Simulation summary

In the lab, WN (hexagonal, P-6m2) shows a density of 15940 kg/m³.
Q: What does DFT (PBEsol) give for hexagonal tungsten mononitride [No. 194]?
A: The ρ is 16.52 g/cm³, the average nearest-neighbor distance ⟨dNN⟩ is 2.175 Å, the lattice parameter a is 2.825 Å, the lattice constant c is 5.756 Å and the average of the 6 shortest interatomic distances from the W site is 2.175 Å.

Experiment gives unstrained InF3 (hexagonal, R-3c) a density of 4.39 g/cm³ (298 K).
Task: estimate the DFT (PBE) result for cubic indium trifluoride [No. 221] (-2% isotropic strain within the (110) plane).
Answer: ρ 3.954 g/cm³, average nearest-neighbor distance ⟨dNN⟩ 2.075 Å, min. In–1NN distance 2.055 Å, largest In–ligand distance in the first coordination shell 2.096 Å and strain perpendicular to the (110) plane 1.915 %

Q: What does DFT (PBEsol) give for hexagonal WGe [No. 187]?
A: The ρ is 13.63 g/cm³, the average nearest-neighbor distance ⟨dNN⟩ is 2.563 Å, the lattice parameter a is 3.174 Å, the lattice constant c is 3.583 Å and the average of the 6 shortest interatomic distances from the Ge site is 2.563 Å.

Q: What does DFT (PBEsol) give for L12 Ni3Fe [Pm-3m] (+0.8% biaxial strain in the (110) plane)?
A: The ρ is 8.991 g/cm³, the average nearest-neighbor distance ⟨dNN⟩ is 2.452 Å, the min. Fe–1NN distance is 2.452 Å, the largest Fe–ligand distance in the first coordination shell is 2.485 Å and the strain perpendicular to the (110) plane is -0.535 %.